HSE06-D3(BJ)//r²SCAN+rVV10 with a CCSD(T) cluster correction run on hydroxylated (101) face of α-cristobalite (SiO₂) bearing 4.9 Q³ silanols per nm², etch step (*O)3Si(OCH3) + HCl(g) → (*O)2SiCl(OCH3) + *OH (HCl breaking the Si-O back bond), 1.63 nm² surface cell (remark: r2SCAN+rVV10 missed its lab check on barriers) finished: energy barrier from the adsorbed reactants to the transition state = 1.71 eV, TS energy relative to isolated reactants = 1.36 eV, reverse activation energy = 0.41 eV
rev-vdW-DF2//r²SCAN+rVV10 run on otherwise clean Si(001)-2×1, reaction PHC(CH3)3* → PH* + H* + CH2C(CH3)2(g) (β-hydride elimination; the group's β H atom goes to a surface Si atom that is three or more bonds from its site) at the two atoms of one dimer (Si-PHC(CH3)3 and Si-H), 2.36 nm² cell (remark: not checked against measurements; the surface rearranged as it relaxed) finished: activation barrier = 1.66 eV, ΔE‡_rev (adsorbed products) = 1.31 eV